Simulation summary

| crystal | system | method | net spin on all the Hf atoms [electrons] | net spin on all the In atoms [electrons] | net spin on all the Nb atoms [electrons] | net spin on all the O atoms [electrons] |
|---|---|---|---|---|---|---|
| m-hafnium oxide | complex formed by Hf-site In and Hf-site Nb, spin-1/2 center with charge -1 and roughly C1 symmetry | PBEsol on HSE06 geometries | 0.08 | 0.01 | 0.68 | 0.23 |